1. ordered Zr0.5Ti0.5WN (space group Amm2, no. 38), (010) slab, 7.0 Å thin film: PET-MAD-S 1.6 (machine-learned potential) (remark: doubtful: the cell's symmetry or starting geometry may have kept it from a lower structure) surface energy σ 2.68 J m⁻²
2. AlInGaPSb2 (space group C2221), (110) surface, 11.5 Å film: PET-OMAD-S (machine-learned potential) surface energy σ 0.62 J m⁻²
3. InScO3 (space group C2/m, no. 12), (100) slab, 17.2 Å thin film: PBEsol surface energy σ 0.99 J m⁻²
4. CoNiSi4 (space group C2/m, no. 12), (001) slab, 12.9 Å thin film: PBEsol surface energy σ 2.04 J m⁻²
5. AgBiS2 (space group R-3m), (11-20) surface, 6.2 Å film: PET-OMat-S+D3(BJ) (machine-learned potential) surface energy σ 0.52 J m⁻²
6. aluminum nitride (space group Fm-3m, no. 225), (110) slab, 10.0 Å thin film: LAK (remark: doubtful: it includes the strain energy of another functional's geometry) surface energy σ 3.45 J m⁻²
7. Ta2NbSi6 (space group C222, no. 21), (001) slab, 6.6 Å thin film: PET-OMAD-S (machine-learned potential) surface energy σ 2.31 J m⁻²
8. tetragonal silicon disulfide (space group I-42d, no. 122), (110) slab, 12.0 Å thin film: SevenNet-l3i5 (machine-learned potential) surface energy σ 0.48 J m⁻²
9. thorium silicate (space group I4_1/amd, no. 141), (110) slab, 5.0 Å thin film: PET-OMat-S (machine-learned potential) surface energy σ 1.02 J m⁻²
10. ordered CuIn0.5Al1.5 (space group Fmm2, no. 42), (110) slab, 6.6 Å thin film: PET-OMat-S (machine-learned potential) surface energy σ 0.86 J m⁻²
11. MnNiP (space group Pnma, no. 62), (010) slab, 3.4 Å thin film: MACE-MPA-0 (machine-learned potential) surface energy σ 1.65 J m⁻²
12. LiAg (space group R-3m), (10-10) surface, 5.1 Å film: PBE surface energy σ 0.68 J m⁻²